1. K2LiCoH6 (R-3m): HSE calculated band-gap energy 4.72 eV
2. AgPb2Cu2V3O12 (I4_1/acd): r2SCAN+U ΔEf -1.72 eV atom⁻¹
3. CoTaNb2O5 (Amm2): r2SCAN+U (remark: the magnetic order is undecided) magnetization M 0.25 μB per atom
4. Cu2MgO4 (I41/a): r2SCAN+U ΔEf -1.26 eV atom⁻¹
5. In4S3 (Pnnm), temperature: 600, bands: hse06, carriers: holes, doping: 19: AMSET without the carriers' screening of phonons (r2SCAN's bands fitted to HSE06's, with spin-orbit coupling) p-type carrier mobility at 600 K computed with AMSET 10 cm²/Vs, AMSET-calculated p-type mobility at 600 K along the axis with the second-highest mobility 11 cm²/Vs, relative contribution of polar optical phonons to hole scattering in the pure crystal at 600 K 95 %, Fröhlich scattering rate for holes in the pristine material at 600 K 234.5 per ps, hole mobility at p = 10¹⁹ cm⁻³ and 600 K (AMSET) 10 cm²/Vs, p-type conductivity at p = 10¹⁹ cm⁻³ and 600 K (AMSET) 16 S/cm
6. Ba2ZrNbO6 (Fm-3m), (110) face: r²SCAN E_surf 1.45 J/m²
7. AlVWO6 (Cmmm): r2SCAN+U volume per atom 10.1 Å³ per atom
8. CrV7O12 (R3): r²SCAN volume per atom 9.9 Å³ per atom
9. Li3CaSi8 (P-3m1): r²SCAN shear modulus μ 17 GPa, Young modulus 46 GPa
10. Tc6RuPt (P-6m2): r²SCAN volume per atom 14.2 Å³ per atom
11. FeAlF5 (Immm): r2SCAN+U, with HSE06's ε∞ εs 6.2
12. SrCo2Al9 (Cmc21), (001) surface, no spin: r²SCAN E_surf 0.89 J/m²
13. Cu2Be3Te4 (Pm): r2SCAN+rVV10 calculated density 5.71 g/cm^3, cohesive energy of the solid 3.57 eV atom⁻¹
14. strontium diazenide (SrN2) (I4/mmm): r²SCAN volume per atom 15.4 Å³ per atom
15. AgCuP2S2 (P3_1): r²SCAN ΔEf -0.22 eV atom⁻¹
16. BeB2O4 (I-42d): DD-r2SCANH calculated band-gap energy 11.69 eV